* La₃GaSe₆ (Cmc2₁, no. 36): r2SCAN with independent particles and HSE06's gap spread in the absorption edge across light polarizations 0.08 eV, ε_∞ (IPA) 6.53, photovoltaic efficiency limit for an absorber thickness of 500 nm 8.1 %, α(589 nm) 0.00 per μm
* Cu₂CdSiTe₄ (I4̄2m, no. 121), gap: HSE06, wavelength: 589, thickness: 500: r2SCAN with independent particles and HSE06's gap spread in the absorption edge across light polarizations 0.03 eV, α(589 nm) 18.40 per μm, photovoltaic efficiency limit for an absorber thickness of 500 nm 31.3 %, ε_∞ (IPA) 9.51
* SrV₂O₅ (Pmmn, no. 59), gap: HSE06, wavelength: 319, thickness: 500: r2SCAN+U with independent particles and HSE06's gap spread in the absorption edge across light polarizations 0.46 eV, α(319 nm) 17.39 per μm, photovoltaic efficiency limit for an absorber thickness of 500 nm 1.9 %, ε_∞ (IPA) 3.91, Abbe number (ν_d) 24.2
* ordered In₀.₅Al₀.₅N (Pmc2₁, no. 26): r2SCAN+rVV10 with independent particles and HSE06's gap spread in the absorption edge across light polarizations 0.33 eV, ε_∞ (IPA) 5.10, α(589 nm) 0.00 per μm
* Co₃(C₂O₄)(SeO₃)₂ (C2/m, no. 12), gap: HSE06, wavelength: 193, thickness: 500: r2SCAN+rVV10 with independent particles and HSE06's gap spread in the absorption edge across light polarizations 0.06 eV, α(193 nm) 42.63 per μm, photovoltaic efficiency limit for an absorber thickness of 500 nm 1.8 %, ε_∞ (IPA) 3.63, Abbe number (ν_d) 22.8
* quadruple perovskite NdCu₃Fe₄O₁₂: r2SCAN+U with independent particles and r2SCAN+U's gap spread in the absorption edge across light polarizations 0.00 eV, ε_∞ (IPA) 10.77, α(589 nm) 24.96 per μm, photovoltaic efficiency limit for an absorber thickness of 50 nm 25.1 %
* Ag₂CdSiTe₃S (P1, no. 1): r2SCAN with independent particles and HSE06's gap spread in the absorption edge across light polarizations 0.31 eV, ε_∞ (IPA) 7.80, photovoltaic efficiency limit for an absorber thickness of 500 nm 22.7 %, α(589 nm) 2.18 per μm
* Na₂Ti₆O₁₃ (C2/m, no. 12), gap: HSE06, wavelength: 589, thickness: 500: r2SCAN with independent particles and HSE06's gap spread in the absorption edge across light polarizations 0.03 eV, α(589 nm) 0.00 per μm, photovoltaic efficiency limit for an absorber thickness of 500 nm 0.0 %, ε_∞ (IPA) 4.42, Abbe number (ν_d) 23.1
* crednerite CuMnO₂: r2SCAN+U with independent particles and r2SCAN+U's gap spread in the absorption edge across light polarizations 0.16 eV, ε_∞ (IPA) 6.84, α(589 nm) 12.54 per μm, photovoltaic efficiency limit for an absorber thickness of 50 nm 14.0 %
* Mg₂MnWO₆ (R3, no. 146): r2SCAN+U with independent particles and r2SCAN+U's gap spread in the absorption edge across light polarizations 0.08 eV, ε_∞ (IPA) 4.60, α(589 nm) 0.00 per μm
* ZnBeTe₂ (I4̄2d, no. 122): r2SCAN with independent particles and HSE06's gap spread in the absorption edge across light polarizations 0.06 eV, ε_∞ (IPA) 7.25, photovoltaic efficiency limit for an absorber thickness of 500 nm 1.0 %, α(589 nm) 0.00 per μm
* K₂NaTlO₃ (P2₁/c, no. 14), gap: HSE06, wavelength: 250, thickness: 500: r2SCAN with independent particles and HSE06's gap spread in the absorption edge across light polarizations 0.13 eV, α(250 nm) 31.80 per μm, photovoltaic efficiency limit for an absorber thickness of 500 nm 8.7 %, ε_∞ (IPA) 3.39